Within r²SCAN, an additional rhodium atom in the amorphous As2Se3 matrix (defect charge +1, ensemble average over cells) (remark: this method missed its lab check; a learned potential made the glass; the guest binds to a flaw of the glass in some cells; a lower path may be missing) is found to have an Em (10 Å, from lowest-energy site) of 1.71 eV.
Within DD-PBE0 on r2SCAN geometries, an additional cobalt atom in the amorphous La2Hf2O7 matrix (defect charge 0, ensemble average over cells) (remark: not checked against measurements; a learned potential made the glass) is found to have an Em (10 Å, from lowest-energy site) of 1.55 eV.
Within HSE06 on r2SCAN geometries, an extra Mo atom in amorphous GeSe2 (charge 0, mean over cells) (remark: not checked against measurements; a learned potential made the glass; an electronic state is unsure; the guest binds to a flaw of the glass in some cells; a lower path may be missing) is found to have an Em (10 Å, from lowest-energy site) of 2.73 eV.
Within r²SCAN, an extra Ir atom in hydrogenated amorphous silicon carbonitride (SiCN:H) with 21% H (charge 0, mean over cells) (remark: not checked against measurements; the glass is a bond-switching model; charge or spin leaves the guest in some cells; the guest binds to a flaw of the glass in some cells; the glass settles at the lowest site, which raises the barrier; a lower path may be missing) is found to have an Em (10 Å, from lowest-energy site) of 5.21 eV.
Within PBEsol on r2SCAN geometries, an isolated Mg atom dissolved in borosilicate glass (B/Si = 4/15) (defect charge +2, ensemble average over cells) (remark: not checked against measurements; the glass is a bond-switching model) is found to have an Em (10 Å, from lowest-energy site) of 1.37 eV.
Within r²SCAN, an extra Pd atom in amorphous InGaZnO4 (charge +2, mean over cells) (remark: not checked against measurements; a learned potential made the glass; a saddle is unconfirmed; a lower path may be missing) is found to have an Em (10 Å, from lowest-energy site) of 2.95 eV.
an additional rhodium atom in an amorphous Si-rich SiN:H matrix with 13 atomic percent hydrogen (defect charge 0, ensemble average over cells) was studied in PBEsol on r2SCAN geometries (remark: not checked against measurements; the glass is a bond-switching model), where its Em (10 Å, from lowest-energy site) equals 2.56 eV.
an additional barium atom in the amorphous La2O3 matrix (defect charge +2, ensemble average over cells) was studied in HSE06 on r2SCAN geometries (remark: not checked against measurements; a learned potential made the glass; the glass settles at the lowest site, which raises the barrier; a lower path may be missing), where its Em (10 Å, from lowest-energy site) equals 4.33 eV.
Within DD-PBE0 on r2SCAN geometries, Zr dissolved interstitially in amorphous silicon nitride SiN:H with 20% H (defect charge 0, ensemble average over cells) (remark: not checked against measurements; the glass is a bond-switching model; a lower path may be missing; a saddle is unconfirmed; the guest binds to a flaw of the glass in some cells) is found to have an Em (10 Å, from lowest-energy site) of 5.25 eV.
Rh dissolved interstitially in amorphous silicon nitride SiN:H with 20% H (defect charge 0, ensemble average over cells) was studied in DD-PBE0 on r2SCAN geometries (remark: not checked against measurements; the glass is a bond-switching model; a lower path may be missing; the guest binds to a flaw of the glass in some cells), where its Em (10 Å, from lowest-energy site) equals 2.07 eV.
an isolated Ca atom dissolved in borosilicate glass (B/Si = 4/15) (defect charge +2, ensemble average over cells) was studied in HSE06 on r2SCAN geometries (remark: not checked against measurements; the glass is a bond-switching model), where its Em (10 Å, from lowest-energy site) equals 1.15 eV.
an additional aluminum atom in the amorphous GeSe matrix (defect charge +2, ensemble average over cells) was studied in HSE06 on r2SCAN geometries (remark: not checked against measurements; a learned potential made the glass; charge or spin leaves the guest in some cells; a lower path may be missing), where its Em (10 Å, from lowest-energy site) equals 1.74 eV.
Within HSE06 on r2SCAN geometries, an Y atom dissolved interstitially in amorphous SiBCN with 8% H content (defect charge +1, ensemble average over cells) (remark: not checked against measurements; the glass is a bond-switching model; the guest binds to a flaw of the glass in some cells; may be too low, as a lower state was found; a lower path may be missing) is found to have an Em (10 Å, from lowest-energy site) of 4.15 eV.
Within PBEsol on r2SCAN geometries, an additional lithium atom in the amorphous TiSi2O6 matrix (defect charge +1, ensemble average over cells) (remark: not checked against measurements; a learned potential made the glass) is found to have an Em (10 Å, from lowest-energy site) of 0.71 eV.